crystal  space group  case  method  remark  result
process e⁻ + Te(OH)$_{2}$ → Te(OH) + OH⁻ (dissociative attachment, gas phase)  -  -  B2GP-PLYP-D3(BJ)//ωB97X-D3(BJ)  not checked against measurements  0 K thermochemical limit for the reaction 1.07 eV
gas-phase Pd–O bond cleavage in PdO⁻ yielding Pd⁻ + O  -  -  ωB97M-V//ωB97X-D3(BJ)  not checked against measurements; unsure, as CCSD(T) disagrees  D(0 K) 3.35 eV
α-Al$_{2}$O$_{3}$  #167  As incorporated on the O sublattice (As$_{\mathrm{O}}$), q = -1  DFT-r2SCAN  such values missed their lab check, which had only other elements  Al 2p core-electron binding energy shift ΔCEBE referenced to defect-free bulk (initial-state model, mean of 2 atoms at a distance of 2.1 Å from the defect centre) -1.12 eV; Al 2p core-electron binding energy shift ΔCEBE referenced to defect-free bulk (initial-state model, mean of 2 atoms at a distance of 2.2 Å from the defect centre) -1.02 eV
the reaction SiH2F* → SiH2* + F* on Si-terminated C49-TiSi2(021) (axes a < c < b)  -  -  harmonic transition-state theory on RPBE//rev-vdW-DF2  -  log10 of the forward rate constant in s⁻¹ at 200 °C 3.2; log10 of the forward rate constant in s⁻¹ at 300 °C 4.8; log10 of the forward rate constant in s⁻¹ at 400 °C 5.9; log10 of the reverse rate constant in s⁻¹ at 300 °C, per site at unit coverages 6.7
Si(100)-(2×1):H with one H on each dimer atom  -  etch step Cl2(g) → Cl (held as an anion, near the surface but with no covalent bond to it) + Cl (on a further Si and a further Si), with the surface's Si-Si parted (the first reaction of Cl2 near the Si-Si back bond of (*Si)2SiCl2; once the site has reacted with 1 HCl), 1.18 nm² surface cell  r2SCAN+rVV10  -  ZPE correction to the activation energy from the adsorbed state 0.00 eV; change in zero-point energy from the separated reactants to the transition state 0.01 eV; ΔZPE_ads (before reaction) 0.01 eV; zero-point correction to ΔE$_{r}$, infinitely separated reactants to product 0.04 eV
cubic BP  #216  (110) antiphase domain boundary with a lateral shift  DFT-r2SCAN  -  expansion normal to the fault plane 0.268 Å
clean α-MoO$_{3}$(010)  -  ligand transfer O* + SF4 → O-SF3* + F*, which hands F to a top Mo atom (originally bonded to 6 O), 1.29 nm² surface cell  transition-state theory on HSE06-D3(BJ)//r2SCAN+rVV10  not checked against measurements; a lower path may exist; the slab may be too thin  common logarithm of the reaction frequency per free site in s⁻¹ at 150 °C, gas supplied at 1 Torr -8.7; common logarithm of the reaction frequency per free site in s⁻¹ at 250 °C, gas supplied at 1 Torr -6.9; common logarithm of the reaction frequency per free site in s⁻¹ at 350 °C, gas supplied at 1 Torr -5.7; log10 of the unimolecular rate constant in s⁻¹ at 150 °C, adsorbed state to transition state 0.1; log10 of the unimolecular rate constant in s⁻¹ at 250 °C, adsorbed state to transition state 2.2; log10 of the unimolecular rate constant in s⁻¹ at 350 °C, adsorbed state to transition state 3.7
amorphous SiBCN network in which 8% of the atoms are hydrogen (simulation cell Si$_{28}$B$_{24}$N$_{54}$C$_{8}$H$_{10}$)  -  one Ne atom, transition state at the bottleneck of one simulation cell, in a ring of 7 Si, 2 B and 9 N atoms, centered 1.73 Å from the nearest atom of the unperturbed glass, shortest contact Ne–H 1.84 Å  r2SCAN+rVV10  the glass is a bond-switching model; the top is approximate, as no saddle converged  net Bader charge of the neon atom -0.03 e; greatest distance moved by any atom of the glass 0.17 Å; deformation energy of the glass 0.03 eV
surface reaction CH$_{2}$NCH_ads → CH$_{2}$N_ads + CH_ads at the Al-terminated (001) surface of θ-CuAl$_{2}$  -  -  harmonic transition-state theory on rev-vdW-DF2  this method missed its lab check on barriers  log10 of the forward rate constant in s⁻¹ at 200 °C -0.2; log10 of the forward rate constant in s⁻¹ at 300 °C 2.1; log10 of the forward rate constant in s⁻¹ at 400 °C 3.7; log10 of the reverse rate constant in s⁻¹ at 300 °C, per site at unit coverages -5.2
α-quartz SiO$_{2}$  -  B incorporated on the Si sublattice neighboring Ge incorporated on the Si sublattice (B$_{\mathrm{Si}}$–Ge$_{\mathrm{Si}}$), charge 0, spin 1/2, about C1 symmetry, nucleus: O with 1 Ge at 1.77 Å, with the most spin  DFT-HSE06  -  principal component of A(¹⁷O) with the smallest absolute value 98.9 MHz; ¹⁷O A-tensor eigenvalue of intermediate magnitude 102 MHz; oxygen-17 hyperfine interaction tensor eigenvalue farthest from zero -313 MHz; core-polarisation term of the isotropic ¹⁷O HFCC 117 MHz
TiHI3 adsorbed on Al-terminated γ-TiAl(110)  -  -  optB88-vdW//rev-vdW-DF2  the same calculation in rev-vdW-DF2 missed its lab check  E$_{f}$ [reference phases: Ti(s), HI(g), H$_{2}$(g)] -6.16 eV
substitutional P at the Ru site 4.2 Å below the Al/Ru-terminated RuAl(110) surface  -  -  rev-vdW-DF2  -  signed vertical distance of P above the clean slab's top atoms -3.82 Å; P displacement from the ideal lattice site 0.53 Å; shortest P–Al distance 2.44 Å; shortest P–Ru distance 2.53 Å; net Bader charge of P -1.04 e; maximal displacement magnitude among host atoms 0.38 Å